gaseous InMe3(OMe2), name: (dimethyl ether)trimethylindium by G0W0@ωB97X-D3(BJ)//ωB97X-D3(BJ) (remark: not checked against measurements) → electron binding energy of occupied level 14, numbered downward from the highest with degenerate levels taken together 23.1 eV, electron binding energy of occupied level 15, numbered downward from the highest with degenerate levels taken together 24.3 eV, electron binding energy of occupied level 16, numbered downward from the highest with degenerate levels taken together 32.9 eV